Simulation summary

formula  space group  case  functional  remark  result
La(CN2)F  Cmcm  at 300 K  DFT-r2SCAN  -  median phonon MFP for thermal transport 13 nm; v_median of heat-carrying phonons 2.8 km/s; median τph (heat carriers) 4.4 ps
BaSrHfS4  I4mm  -  r2SCAN+rVV10  -  formation energy from the elements -2.19 eV atom⁻¹
LaAg2IrO6  P2_1/c, No. 14  -  DFT-r2SCAN  has imaginary modes; may be too low, without LO-TO splitting  high-frequency edge of the phonon DOS 713 cm⁻¹
tetragonal WO3  P4/ncc  -  r2SCAN + SOC  The undoped crystal's own electrons and holes change the coefficient by 10 μV/K or more up to 10¹⁸ per cm³ at 900 K, and the second set's often at heavier doping and lower temperature too. Those values hang on the gap, and on giving electrons and holes the same relaxation time. r2SCAN usually makes a gap too narrow. HSE06 gives these bands a gap of 2.33 eV  Seebeck coefficient at zero doping and T = 900 K -643 μV/K